crystal & symmetry & case & functional & remark & result \\
\hline
ZrGeO4 & I41/a & +2.25% uniaxial strain along [001] & PBEsol & - & ΔE vs. the undeformed cell 3.735 meV atom⁻¹; applied uniaxial stress (σ > 0 for tension) 5.323 GPa \\
lanthanum rhenium silicide LaRe3Si2 & P6/mmm, hexagonal & +1% biaxial strain in the (0001) plane & PBEsol & doubtful & ΔE vs. the undeformed cell 3.261 meV atom⁻¹ \\